Simulation summary

formula, space group, theory, result
BiGaO3, "Pcca, No. 54", G0W0 from r²SCAN, hole complexity factor (G0W0) 2.0; G0W0 hole effective mass along the lightest direction 1.14 m₀; maximum directional hole effective mass (G₀W₀) 1.59 m₀; assured hole Fermi-surface complexity factor Nv*K* at the G₀W₀ level 1.7; assured hole density-of-states effective mass (G0W0) 1.81 m₀
Ba2Ca2Sb2S, I4/mmm, G0W0 from r²SCAN, hole complexity factor (G0W0) 2.2; G0W0 hole effective mass along the lightest direction 0.26 m₀; maximum directional hole effective mass (G₀W₀) 1.47 m₀; assured hole Fermi-surface complexity factor Nv*K* at the G₀W₀ level 2.1; assured hole density-of-states effective mass (G0W0) 0.55 m₀
ordered In0.75Al0.25As, "P-43m, No. 215", G0W0 from r²SCAN, hole complexity factor (G0W0) 2.1; G0W0 hole effective mass along the lightest direction 0.56 m₀; maximum directional hole effective mass (G₀W₀) 0.56 m₀; assured hole Fermi-surface complexity factor Nv*K* at the G₀W₀ level 2.1; assured hole density-of-states effective mass (G0W0) 0.93 m₀
rhombohedral LaGaO3, -, G0W0 from r²SCAN, hole complexity factor (G0W0) 12.1; G0W0 hole effective mass along the lightest direction 0.85 m₀; maximum directional hole effective mass (G₀W₀) 1.90 m₀; assured hole Fermi-surface complexity factor Nv*K* at the G₀W₀ level 12.1; assured hole density-of-states effective mass (G0W0) 7.07 m₀
ilmenite CdSnO3, -, G0W0 from r²SCAN, hole complexity factor (G0W0) 7.6; G0W0 hole effective mass along the lightest direction 1.93 m₀; maximum directional hole effective mass (G₀W₀) 5.03 m₀; assured hole Fermi-surface complexity factor Nv*K* at the G₀W₀ level 4.9; assured hole density-of-states effective mass (G0W0) 8.70 m₀
ScIn(BO3)2, R-3, G0W0 from r²SCAN, hole complexity factor (G0W0) 4.2; G0W0 hole effective mass along the lightest direction 1.37 m₀; maximum directional hole effective mass (G₀W₀) 2.90 m₀; assured hole Fermi-surface complexity factor Nv*K* at the G₀W₀ level 4.2; assured hole density-of-states effective mass (G0W0) 4.31 m₀
BaTeS3, "Pnma, No. 62", G0W0 from r²SCAN, hole complexity factor (G0W0) 3.1; G0W0 hole effective mass along the lightest direction 0.79 m₀; maximum directional hole effective mass (G₀W₀) 6.53 m₀; assured hole Fermi-surface complexity factor Nv*K* at the G₀W₀ level 3.1; assured hole density-of-states effective mass (G0W0) 2.72 m₀
Na2MgSiO4, Pc, G0W0 from r²SCAN, hole complexity factor (G0W0) 1.1; G0W0 hole effective mass along the lightest direction 3.04 m₀; maximum directional hole effective mass (G₀W₀) 10.05 m₀; assured hole Fermi-surface complexity factor Nv*K* at the G₀W₀ level 1.1; assured hole density-of-states effective mass (G0W0) 4.40 m₀
RbTiTaO5, "Pnma, No. 62", G0W0 from r²SCAN, hole complexity factor (G0W0) 5.2; G0W0 hole effective mass along the lightest direction 3.11 m₀; assured hole Fermi-surface complexity factor Nv*K* at the G₀W₀ level 5.0; assured hole density-of-states effective mass (G0W0) 15.29 m₀
CdGaON, "Pca21, No. 29", G0W0 from r²SCAN, hole complexity factor (G0W0) 2.0; G0W0 hole effective mass along the lightest direction 0.78 m₀; maximum directional hole effective mass (G₀W₀) 3.67 m₀; assured hole Fermi-surface complexity factor Nv*K* at the G₀W₀ level 2.0; assured hole density-of-states effective mass (G0W0) 1.89 m₀
RbInTe2, "I4/mcm, No. 140", G0W0 from r²SCAN, hole complexity factor (G0W0) 0.8; G0W0 hole effective mass along the lightest direction 0.76 m₀; maximum directional hole effective mass (G₀W₀) 1.14 m₀; assured hole Fermi-surface complexity factor Nv*K* at the G₀W₀ level 0.8; assured hole density-of-states effective mass (G0W0) 0.73 m₀
zinc-blende MgSe, -, G0W0 from r²SCAN, hole complexity factor (G0W0) 2.0; G0W0 hole effective mass along the lightest direction 1.28 m₀; maximum directional hole effective mass (G₀W₀) 1.28 m₀; assured hole Fermi-surface complexity factor Nv*K* at the G₀W₀ level 2.0; assured hole density-of-states effective mass (G0W0) 2.02 m₀
SrZn2P2, "P-3m1, No. 164", G0W0 from r²SCAN, hole complexity factor (G0W0) 1.2; G0W0 hole effective mass along the lightest direction 0.37 m₀; maximum directional hole effective mass (G₀W₀) 0.72 m₀; assured hole Fermi-surface complexity factor Nv*K* at the G₀W₀ level 1.2; assured hole density-of-states effective mass (G0W0) 0.51 m₀
Cs5Te3, I4/m, G0W0 from r²SCAN, hole complexity factor (G0W0) 0.7; G0W0 hole effective mass along the lightest direction 6.42 m₀; maximum directional hole effective mass (G₀W₀) 11.39 m₀; assured hole Fermi-surface complexity factor Nv*K* at the G₀W₀ level 0.7; assured hole density-of-states effective mass (G0W0) 4.28 m₀
ordered Ga0.5Al0.5N, "P3m1, No. 156", G0W0 from r²SCAN, hole complexity factor (G0W0) 1.5; G0W0 hole effective mass along the lightest direction 1.36 m₀; maximum directional hole effective mass (G₀W₀) 3.15 m₀; assured hole Fermi-surface complexity factor Nv*K* at the G₀W₀ level 1.5; assured hole density-of-states effective mass (G0W0) 2.23 m₀
LiSrSb, Pnma, G0W0 from r²SCAN, hole complexity factor (G0W0) 1.0; G0W0 hole effective mass along the lightest direction 0.20 m₀; maximum directional hole effective mass (G₀W₀) 0.60 m₀; assured hole Fermi-surface complexity factor Nv*K* at the G₀W₀ level 1.0; assured hole density-of-states effective mass (G0W0) 0.34 m₀